Calculated properties

With PBEsol ΔSCF on r2SCAN+rVV10 geometries, we obtain for a C atom (bonded to 2 H, C and Ga; one of 3 alike) of intact adsorbed GaEt3 on (101)-oriented α-cristobalite SiO2 with a single-silanol surface concentration of 4.9 × 10¹⁴ cm⁻² (adsorption density 0.61 nm⁻²) (remark: its lab check passed, but had no case like this) a C 1s binding energy (referenced to the vacuum level of the adsorbate-free surface, calibrated to one measured line) of 288.93 eV.